First-principles data

Task: estimate the optB88-vdW//rev-vdW-DF2 result for the surface reaction SiH3N(CH3)2_ad → SiH2N(CH3)2_ad + H_ad on Si-terminated MoSi2(112) (tetragonal phase) in the presence of 19.4 coadsorbed Mo per nm² (A = 1.24 nm²) (remark: the same calculation in rev-vdW-DF2 missed its lab check on clean surfaces' barriers; the surface itself rearranges; the layer rearranges into a lower form than its reference; the barrier may be far too high, as the top wasn't joined to the reactant; no saddle, as the path falls straight to the products; further bonds break past the saddle).
Answer: energy of the proposed path's top relative to the gas-phase reactant -3.09 eV

Task: estimate the RPBE//rev-vdW-DF2 result for the elementary step SiH2F2* + * → SiHF2* + H* on Rh(100) (remark: it probably has a faster way to split; no saddle was found on the path; a reactant or product has no intact minimum).
Answer: energy of the proposed path's top relative to the gas-phase reactant 0.12 eV

Q: What does rev-vdW-DF2 give for the reaction Al(CH3)2Cl* → Al(CH3)2* + Cl* on Al/Ir-terminated IrAl(110) precovered with 7.8 Cl per nm² (1.02 nm² cell) (remark: this method missed its lab check on clean surfaces' barriers; the layer rearranges into a higher form than its reference, and a lower one may exist; no saddle was found on the path)?
A: The energy of the proposed path's top relative to the gas-phase reactant is 1.95 eV.

Task: estimate the optB88-vdW//rev-vdW-DF2 result for the surface reaction PtF6* → PtF5* + F* over PtSi(011), Si-terminated, axes b < a < c, with a preadsorbed Si density of 15.8 per nm² (A = 1.58 nm²) (remark: the same calculation in rev-vdW-DF2 missed its lab check on clean surfaces' barriers; the surface itself rearranges; the layer rearranges into a lower form than its reference; the search may have missed a lower arrangement of the layer; no saddle, as the path falls straight to the products; a reactant or product has no intact minimum; further bonds break past the saddle).
Answer: energy of the proposed path's top relative to the gas-phase reactant -7.70 eV

Task: estimate the r²SCAN+rVV10//rev-vdW-DF2 result for the reaction Si2H6* → 2 SiH3* on Ni/Si-terminated NiSi(111) precovered with 1.9 (EtCp) per nm² (A = 1.54 nm²) (remark: the same calculation in rev-vdW-DF2 missed its lab check on clean surfaces' barriers; the barrier may be far too high, as the top wasn't joined to the reactant; any barrier to entering the layer is left out; no saddle, as the path falls straight to the products).
Answer: energy of the proposed path's top relative to the gas-phase reactant -0.20 eV

Task: estimate the RPBE//rev-vdW-DF2 result for the reaction Ni(CH2CHCH2)(Cp)* → Ni(CH2CHCH2)* + (Cp)* on Ni-terminated δ-Ni2Si(100) (axes b < a < c) precovered with 5.7 CH3 per nm² (A = 1.05 nm²) (remark: the layer rearranges into a higher form than its reference, and a lower one may exist; any barrier to entering the layer is left out; no saddle, and the path may rise further).
Answer: energy of the proposed path's top relative to the gas-phase reactant 1.82 eV

Task: estimate the optB88-vdW//rev-vdW-DF2 result for the dissociation of adsorbed AlCl3 into adsorbed AlCl2 and adsorbed Cl on the Al-terminated (110) surface of Al3Ta precovered with 8.6 Cl per nm² (A = 1.4 nm²) (remark: the same calculation in rev-vdW-DF2 missed its lab check on clean surfaces' barriers; the layer has a lower arrangement that the search missed; the barrier may be far too high, as the path may not begin at the reactant's lowest pose; the surface itself rearranges; may include a further rebuilding of the surface; no saddle, and the path may rise further).
Answer: energy of the proposed path's top relative to the gas-phase reactant 1.22 eV